Simulation summary

Compound	Symmetry	Method	Remark	Energy relative to the Pnma structure [meV/atom]
platinum silicide (PtSi)	Pm-3m	DFT (PBE)	doubtful: it includes the strain energy of another functional's geometry	442.9